Computed values

LDA gives (Mg, Zr)-codoped w-AlN with Mg on 8.33% and Zr on 8.33% of cation sites (stress-free, Al40Mg4Zr4N48 SQS supercell, one configuration, monodomain) (remark: not checked against measurements) an elastic stiffness C11 of 345 GPa, an elastic stiffness C12 of 146 GPa, an elastic stiffness C13 of 122 GPa, an elastic stiffness C33 of 288 GPa and an elastic stiffness C44 of 102 GPa.

LDA predicts that ZrO2 with tantalum on 12.5% of its cation sites and charge-compensating vacancies on 3.12% of its cation sites, in the polar orthorhombic Pca2_1 phase (0 GPa, Zr27Ta4O64 quasirandom supercell, single configuration, single domain, 1-axis on the long axis, 3-axis on the polarization vector as defined from cubic fluorite) (remark: not checked against measurements) has an elastic stiffness C11 of 379 GPa, an elastic stiffness C22 of 368 GPa, an elastic stiffness C33 of 344 GPa, an elastic stiffness C23 of 122 GPa, an elastic stiffness C13 of 121 GPa and an elastic stiffness C12 of 154 GPa.

r2SCAN predicts that Pca2₁ ZrO2 with 6.25% Sm on cation sites, compensated by vacancies on 1.56% of O sites (0 GPa, Zr30Sm2O63 quasirandom supercell, single configuration, single domain, 1-axis on the long axis, 3-axis on the polarization vector as defined from cubic fluorite) (remark: not checked against measurements) has an elastic stiffness C11 of 330 GPa, an elastic stiffness C22 of 364 GPa, an elastic stiffness C33 of 363 GPa, an elastic stiffness C23 of 121 GPa, an elastic stiffness C13 of 102 GPa and an elastic stiffness C12 of 130 GPa.

PBEsol gives Pca2_1 ZrO2:(La,Ce) with 12.5% La and 6.25% Ce on the cation sublattice and 3.12% charge-compensating V_O on the O sublattice (0 GPa, Zr26La4Ce2O62 quasirandom supercell, single configuration, single domain, 1-axis on the long axis, 3-axis on the polarization vector as defined from cubic fluorite) (remark: not checked against measurements; the polar phase is strongly distorted) an elastic stiffness C11 of 311 GPa, an elastic stiffness C22 of 355 GPa, an elastic stiffness C33 of 353 GPa, an elastic stiffness C23 of 133 GPa, an elastic stiffness C13 of 113 GPa and an elastic stiffness C12 of 125 GPa.